When Sc<sub>4</sub>As<sub>2</sub>Se<sub>3</sub> (C2/m) is calculated with HSE06, the lattice parameter along the a axis is 12.83 Å, the lattice parameter b is 3.894 Å, the c is 9.682 Å, the mass density is 4.511 g/cm3, the nearest-neighbor distance averaged over all atoms is 2.629 Å and the lattice parameter β (conventional cell) is 120.5 deg.
When Hf<sub>3</sub>AlN<sub>2</sub> (Immm) is calculated with SOGGA, the formation energy per atom is -0.97 eV atom⁻¹.